At the HSE06 level, triclinic SrSbVO5 (P-1) (-3% (100) biaxial strain, out-of-plane dimension fixed) shows a computed minimum vertical band gap of 3.517 eV, an E_strain of 7.730 meV/atom and a mean in-plane normal stress in the tension-positive convention of -2.387 GPa.
At the r2SCAN level, orthorhombic Ti2MgCaO6 (Pmn21) shows a computed minimum vertical band gap of 2.990 eV.